Q: What does r2SCAN+SOC give for tetragonal PtPd₂Au (space group P4/mmm, tetragonal) ((001) plane strained biaxially by +3%, remaining dimensions unchanged)?
A: The density of states within about 0.2 eV of the Fermi energy is 1.328 states/eV per atom, the mean magnitude of the group velocity on the Fermi surface is 2.509 10⁵ m/s, the E_strain is 32.56 meV atom⁻¹ and the average of the two in-plane principal stresses (tension taken as positive) is 10.23 GPa.

Task: estimate the PBEsol+DMFT result for trigonal ScTaNb (space group P3m1, trigonal).
Answer: largest long-lived d-shell local moment in the paramagnetic state 0.143 μB, largest instantaneous d-electron local moment 1.759 μB and quasiparticle mass enhancement 1.047

Q: What does MACE-MPA-0 (machine-learned potential) give for monoclinic WGaP (space group C2, monoclinic)?
A: The heat of formation is -0.1 eV atom⁻¹.

Q: What does EAM (force field) give for orthorhombic Ag₂Cu₇ (space group Immm, orthorhombic)?
A: The atomic volume is 13 Å³ per atom.

Task: estimate the PBEsol result for tetragonal V₂Mn₄GeSi (space group I4mm, tetragonal).
Answer: heat of formation -0.4 eV atom⁻¹

Task: estimate the HSEsol result for orthorhombic chromium sulfide chloride (space group Pmmn, orthorhombic) (biaxial ε∥ = +1%, (001) plane).
Answer: theoretical band gap 1.9 eV

Task: estimate the PBEsol result for monoclinic LiMgSc₈Cd₂Zn₄ (space group P2/m, monoclinic).
Answer: theoretical band gap 0.0 eV

Task: estimate the SG4 result for trigonal Nb₂Mo₂SeTe₇ (space group P3m1, trigonal).
Answer: density of states within about 0.4 eV of the Fermi energy 0.498 states/eV per atom

Task: estimate the MS-B86bl result for rhombohedral In₂Al₂P₃Sb (space group R3m, rhombohedral) (biaxial ε∥ = -3%, (112̄0) plane).
Answer: density of states within about 0.2 eV of the Fermi energy 0.060 states/eV per atom

As measured, unstrained TiO2 (brookite, Pbca) has a band gap of 3.0 eV.
Task: estimate the GFN1-xTB (tight binding) result for brookite titanium dioxide (space group Pbca, orthorhombic) (shear strain of +2.25% between the [010] and [001] directions).
Answer: theoretical band gap 2.1 eV

Q: What does HSE03 give for tetragonal YTiVIr₂ (space group I4̄m2, tetragonal) (remark: without LO-TO splitting)?
A: The highest-frequency Γ mode without LO–TO splitting is 306 cm^-1.

Task: estimate the r2SCAN result for ZrTaW2C4 (space group C2/m).
Answer: density of states within about 0.2 eV of the Fermi energy 0.215 states/eV per atom